{"formula": "AgZn3", "sg": "P-6m2", "xc": "PET-OMAD-S (machine-learned potential)", "volume [Å³ per atom]": 14.6}
{"formula": "orthorhombic FeTeSe", "sg": "Pmn21, No. 31", "case": "-1% (001) biaxial strain", "xc": "DFT-PBE", "lattice constant a [Å]": 3.721, "lattice constant b [Å]": 4.971, "lattice constant c [Å]": 6.048, "density [g/cm³]": 7.788, "mean distance to the nearest neighbour [Å]": 2.447, "shortest distance from Se to its first shell of neighbours [Å]": 2.423}
{"formula": "hexagonal VN", "sg": "P63/mmc, No. 194", "case": "-0.5% (0001) biaxial strain", "xc": "DFT-PBEsol", "density of states within about 0.2 eV of the Fermi level [states/eV per atom]": 0.369, "mean Fermi velocity [10⁵ m/s]": 2.808, "energy relative to the unstrained cell [meV/atom]": 1.007, "mean in-plane stress, positive in tension [GPa]": -3.880}
{"formula": "tetragonal Pd2CaP2", "sg": "I4/mmm, No. 139", "xc": "DFT (LDA)", "remark": "doubtful: it includes the strain energy of another functional's geometry", "formation energy [eV per atom]": -0.92}